Calculated properties

AlMe2Cl adsorbed on α-quartz SiO2(10-10) with 7.6 vicinal silanols per nm², molecular adsorbate, areal density 0.76 nm⁻² by rev-vdW-DF2//r2SCAN+rVV10 (remark: the same calculation in r2SCAN+rVV10 missed its lab check) => adsorption energy referenced to ½ [Me2AlCl]2 -0.59 eV
AlCl3 adsorbed at aminated monoclinic HfO2(001) (bridging NH2: 3.8 nm⁻², bridging OH: 3.8 nm⁻²), coverage 0.95 × 10¹⁴ cm⁻², molecular state by ωB97M-V//r2SCAN+rVV10 (remark: not checked against measurements; the surface is metastable, as it has a lower form) => binding energy relative to ½ Al$_2$Cl$_6$ (negative = more stable than ½ Al$_2$Cl$_6$) -1.98 eV
single H$_2$ molecule on freestanding graphene with a pore formed by removing one six-carbon ring and substituting O for the 6 edge atoms by rev-vdW-DF2 on r2SCAN+rVV10 geometries (remark: r2SCAN+rVV10 missed its lab check on the few such cases measured) => physisorption energy (negative if bound) -0.066 eV
Si(100)-(2×1) with one Cl on each dimer atom and adsorbed BH$_3$, molecular adsorbate, areal density 0.85 nm⁻² by ωB97M-V//r2SCAN+rVV10 (remark: not checked against measurements; at best metastable, as a reacted form is lower in r2SCAN+rVV10) => binding energy relative to ½ B$_2$H$_6$ (negative = more stable than ½ B$_2$H$_6$) 0.62 eV
clean AlN(0001) surface with aluminum adatoms in a (2×2) arrangement, reaction GaCl(g) → GaCl* (adsorption of a growth species), 1.00 nm² surface cell by HSE06-D3(BJ)//r2SCAN+rVV10 (remark: not checked against measurements; includes a rearrangement of the surface) => adsorption energy E$_{ads}$ (negative if bound) -2.62 eV
H-terminated GaN(0001)-(2×2) with N adatoms, reaction GaH(g) → GaH* (adsorption of a growth species), 1.05 nm² surface cell by rev-vdW-DF2//r2SCAN+rVV10 (remark: not checked against measurements; a bond of the slab itself opens) => adsorption energy E$_{ads}$ (negative if bound) -2.14 eV